Calculated properties

otherwise H-terminated Si(001)-(2×1) with rebonded SB steps, reaction GeH3SiH3(g) → GeH2SiH3* + H* (dissociative adsorption) at two neighbouring rebonded atoms at a step's foot (bare Si and bare Si), 4.73 nm² cell
functional: RPBE//r2SCAN+rVV10
remark: not checked against measurements
ΔE_ads before reaction (negative if bound): 0.06 eV
reaction energy ΔE, separated reactants → product: -2.13 eV

H-covered Si(001)-2×1, with one C atom just under the site, reaction PH3(g) + H* → PH2* + H2(g) (exchange with a surface group; the two bonds swap partners) at a surface Si atom, 2.36 nm² cell
functional: ωB97M-V//r2SCAN+rVV10 with a CCSD(T) cluster correction
remark: not checked against measurements
ΔE_ads before reaction (negative if bound): -0.25 eV
reaction energy from separated reactants to separated products: -0.21 eV
ΔE_rxn from the separated reactants to the adsorbed products, prior to desorption: -0.25 eV
energy cost of desorbing the gaseous product from the surface: 0.04 eV

α-cristobalite SiO2(101) with a single-silanol density of 4.9 nm⁻², reaction O-AlMe(OiPr)* + NH2 → O-Al(OiPr)(CH2)* + NH3 (hydrogen abstraction by a radical; following O-H* + AlMe2(OiPr) → O-AlMe(OiPr)* + CH4; the grafted Al is bonded to one O and one OH of the surface), 1.63 nm² cell
functional: rev-vdW-DF2//r2SCAN+rVV10
remark: not checked against measurements; no other adsorption site was searched
pre-reaction adsorption energy (negative = energetically favorable): -0.08 eV

bare (0001) surface of β-Si3N4, reaction Hf(NEtMe)4 → Hf(NEtMe)3* + NEtMe* (dissociative adsorption), 1.50 nm² cell
functional: ωB97M-V//r2SCAN+rVV10
remark: not checked against measurements
ΔE_ads before reaction (negative if bound): -6.40 eV
energy of reaction from isolated reactants to product, at the best site identified: -6.76 eV

Ge(100)-(2×1), with one SH and one H on each dimer, and every SH on the same side of the row, reaction S-H* + SiMe3(NMe2) → S-SiMe3* + HNMe2 (first ligand exchange), 1.28 nm² cell
functional: rev-vdW-DF2//r2SCAN+rVV10
remark: not checked against measurements
ΔE_ads before reaction (negative if bound): -0.55 eV
reaction energy from separated reactants to separated products: -0.42 eV
ΔE_rxn from the separated reactants to the adsorbed products, prior to desorption: -0.78 eV
energy cost of desorbing the gaseous product from the surface: 0.36 eV

Pt(111), with a quarter layer of O in fcc hollows (2×2), etch step *Pt + *OH + HF(g) → *Pt-F + H2O(g) (HF turning OH into H2O; once the site has reacted with 1 HF), 1.07 nm² cell
functional: RPBE//r2SCAN+rVV10
remark: not checked against measurements; its electronic state is in doubt
adsorption energy of the reactant in the initial state, negative when bound: -0.04 eV
reaction energy from the separated reactants to the separated products: 0.19 eV
best-site net reaction energy including product desorption, relative to the separated reactants: 0.12 eV
ΔE_rxn (separated reactants → adsorbed products, before desorption): -0.49 eV
desorption energy of the gaseous reaction product: 0.69 eV

H-covered GaP(001)-2×2, reaction Ga(CH3)3(g) + H* → Ga(CH3)2* + CH4(g) (exchange with a surface group; the molecule's C atom bonds to the surface group's H atom, and the rest of the molecule stays on the surface) at a surface P atom, one H on each dimer, 1.18 nm² cell
functional: rev-vdW-DF2//r2SCAN+rVV10
remark: not checked against measurements
ΔE_ads before reaction (negative if bound): -0.77 eV
reaction energy from separated reactants to separated products: -0.82 eV
ΔE_rxn from the separated reactants to the adsorbed products, prior to desorption: -0.96 eV
energy cost of desorbing the gaseous product from the surface: 0.15 eV

(OH + H)/Si0.5Ge0.5(100) (one Si–OH and one Ge–H per dimer, alternate sides of the row), etch step (*Ge)(*GeH)(*Si)Si(OH) + H2O(g) → (*GeH)(*Si)Si(OH)2 + *GeH (H2O breaking the Si-Ge back bond), at the Si that starts bonded to O at 1.66, Si at 2.36, Ge at 2.39 and Ge at 2.47 Å, whose 2.39 Å bond breaks, 1.22 nm² cell
functional: rev-vdW-DF2//r2SCAN+rVV10
remark: not checked against measurements; one random arrangement of the alloy
energy of adsorption before reaction (negative = favourable): -0.66 eV
ΔE (separated reactants → product): -0.21 eV
ΔEr for the best of the sites examined (separated reactants to product): -0.28 eV

amorphous HfO2 surface with an F coverage of 6.7 nm⁻², ligand transfer F* + AlCl(CH3)2 → CH3* + AlFCl(CH3), which hands CH3 to a top Hf atom (originally bonded to 5 F and 1 O), 1.19 nm² cell
functional: r2SCAN+rVV10
remark: not checked against measurements; one patch of a glass that a learned potential made; the surface is metastable, as it has a lower form
adsorption energy of the reactant in the initial state, negative when bound: -1.98 eV
reaction energy from the separated reactants to the separated products: 0.33 eV
ΔE_rxn (separated reactants → adsorbed products, before desorption): -1.45 eV
desorption energy of the gaseous reaction product: 1.79 eV

GaN(0001), with OH on three in four of the top Ga atoms and H2O on the rest, reaction O-H* + Hf(NMe2)4 → O-Hf(NMe2)3* + HNMe2 (first ligand exchange), 1.05 nm² cell
functional: rev-vdW-DF2//r2SCAN+rVV10
remark: not checked against measurements; the polar slab has an unscreened field
ΔE_ads before reaction (negative if bound): -0.86 eV

adsorbate-free GaAs(110), reaction PH3(g) → PH2* + H* (dissociative adsorption; PH2 goes to the Ga atom and H to the As atom) at two top atoms that surface each other across a trough (bare Ga and bare As), 1.35 nm² cell
functional: RPBE//r2SCAN+rVV10
remark: not checked against measurements
ΔE_ads before reaction (negative if bound): -0.18 eV
reaction energy ΔE, separated reactants → product: 0.31 eV

fluorinated wurtzite ZnO (10-10) surface with an F coverage of 11.9 nm⁻², ligand transfer F* + Hacac → acac* + HF, which hands acac to a top Zn atom (originally bonded to 4 F and 1 O), 1.34 nm² cell
functional: ωB97M-V//r2SCAN+rVV10
remark: not checked against measurements; the surface is metastable, as it has a lower form
adsorption energy of the reactant in the initial state, negative when bound: -1.24 eV
reaction energy from the separated reactants to the separated products: -0.56 eV
ΔE_rxn (separated reactants → adsorbed products, before desorption): -0.70 eV
desorption energy of the gaseous reaction product: 0.14 eV
net reaction energy including product desorption, relative to the separated reactants, for the lowest-energy surface form found: -0.85 eV

CuCl (110), ligand transfer Cl* + H(Me2amd) → Me2amd* + HCl (Me2amd = N,N'-dimethylacetamidinate), which hands Me2amd to a top Cu atom (originally bonded to 3 Cl), 1.60 nm² cell
functional: ωB97M-V//r2SCAN+rVV10
remark: not checked against measurements; the whole slab distorted, so it may not be the real surface
adsorption energy of the reactant in the initial state, negative when bound: -1.27 eV
ΔE_rxn (separated reactants → adsorbed products, before desorption): 0.29 eV
net reaction energy including product desorption, relative to the separated reactants, for the lowest-energy surface form found: 0.25 eV

adsorbate-free AlN(10-10), reaction SiH4(g) → SiH3* + H* (dissociative adsorption; SiH3 goes to the N atom and H to the Al atom) at two bonded surface atoms (bare Al and bare N), 1.23 nm² cell
functional: HSE06-D3(BJ)//r2SCAN+rVV10
remark: not checked against measurements
ΔE_ads before reaction (negative if bound): -0.67 eV
reaction energy ΔE, separated reactants → product: -2.77 eV

bare Ru(0001), etch step CCl4(g) → CCl3 (on 2 Ru) + Cl (on 3 Ru), where the CCl3 is held only through its Cl, with no bond from its C to the surface (CCl4 breaking its C-Cl bond), 1.01 nm² cell
functional: RPBE//r2SCAN+rVV10
remark: not checked against measurements
adsorption energy of the reactant in the initial state, negative when bound: 0.12 eV

bare Si(001)-2×1 surface with one P atom occupying the closest equivalent top-layer position that has no bond to the site, reaction SiH2Cl2(g) → SiHCl2* + H* (dissociative adsorption) at the two atoms of one dimer (bare Si and bare Si), 2.36 nm² cell
functional: rev-vdW-DF2//r2SCAN+rVV10
remark: not checked against measurements
ΔE_ads before reaction (negative if bound): -0.47 eV
reaction energy ΔE, separated reactants → product: -2.22 eV